Sn$_{3}$Te$_{2}$S$_{2}$ (P$\bar{1}$, No. 2) | TM | density of states within about 0.4 eV of the Fermi level: 0.362 states/eV per atom
Sr$_{2}$AlNbO$_{6}$ (strontium aluminum niobate) (I4/m, No. 87), neutral O vacancy (site 2 of 2), 40-atom supercell, referenced to the pure elements | rMS-RPBEl (remark: doubtful: it includes the strain energy of another functional's geometry) | formation energy: 6.11 eV
Mn5Si3-type Y$_{5}$Si$_{3}$ | DFT (LDA) | density of states within about 0.4 eV of the Fermi level: 0.681 states/eV per atom
Cu$_{2}$Co$_{5}$(11$\bar{2}$0) surface (R$\bar{3}$m, No. 166), 6.2 Å thin film | DFT (LDA) (remark: doubtful: it includes the strain energy of another functional's geometry) | surface energy: 3.12 J/m²
titanite-type CaGe$_{2}$O$_{5}$ (C2/c, No. 15), Fe atom occupying a Ge lattice site (6-fold site), 1 of 8 replaced | hybrid DFT (HSE06) | theoretical widest gap near the Fermi level: 2.483 eV | theoretical gap between filled and empty levels: 2.483 eV | net spin moment of the cell: 4 μB | largest spin moment on one atom: 3.343 μB
Nb2PtNi (P4/mmm), neutral Pt-on-Nb antisite, 32-atom cell | BEEF-vdW | density of states within about 0.4 eV of the Fermi level: 0.778 states/eV per atom
TiHf$_{2}$Ge$_{2}$ (P4/mbm, No. 127) | DFT (PBEsol) | elastic Debye temperature: 382.1 K
WMoSSe3 (P21/m), sheet, 2 layers | DFT (LDA) | electron affinity: 3.96 eV
AlGa$_{5}$InSb$_{7}$ (P1, No. 1), middle impurity pair | mBEEF (remark: doubtful: it includes the strain energy of another functional's geometry) | interaction energy of the pair (negative for attraction): -0.051 eV
Hf$_{4}$SiN$_{2}$ (Cmcm, No. 63), Ge atom occupying a Si lattice site, 1 of 4 replaced | r²SCAN+SOC | density of states within about 0.4 eV of the Fermi level: 0.346 states/eV per atom
Sn$_{3}$Pb$_{4}$Se$_{2}$Te$_{5}$ (Cm, No. 8), neutral Sn vacancy (site 3 of 3), 42-atom supercell, referenced to the pure elements | DFT (r2SCAN) (remark: doubtful: it includes the strain energy of another functional's geometry) | formation energy: 0.65 eV
VPd3 (Pm-3m), Ge substituting for Pd, 1 in 24 | DFT (PBEsol) | spin polarisation near the Fermi level: 81.51 % | largest spin moment on one atom: 1.602 μB
Al$_{2}$SiSe(110) surface (I$\bar{4}$2d, No. 122), 10.1 Å thin film | DFT (PBEsol) | theoretical band gap: 0.48 eV
Bi2Te3-type indium sesquitelluride, Cd atom occupying an In lattice site, 1 of 14 replaced | HSE06+D3(BJ) | density of states within about 0.4 eV of the Fermi level: 0.220 states/eV per atom
GaSrSi (P$\bar{6}$m2, No. 187), In atom occupying a Ga lattice site, 1 of 8 replaced | DFT (r2SCAN) | lattice constant a: 4.217 Å | lattice constant c: 4.738 Å | mean distance from the doped site to its 3 nearest neighbours: 2.533 Å | change in volume per atom: 1.910 %
Ga$_{4}$AsSb$_{3}$ (P$\bar{4}$m2, No. 115), neutral Sb vacancy (site 1 of 2), 32-atom supercell, referenced to the pure elements | BEEF-vdW (remark: doubtful: it includes the strain energy of another functional's geometry) | formation energy: 2.13 eV